Computed values

| formula | space group | functional | remark | result |
|---|---|---|---|---|
| K2YBiS4 | P2/m, No. 10 | r²SCAN+D3(BJ) | - | electron effective mass m* 0.42 m_e |
| Zn2TiSnO6 | R3 | HSE06 | without LO-TO splitting | highest-frequency Γ mode without LO–TO splitting 688 cm-1 |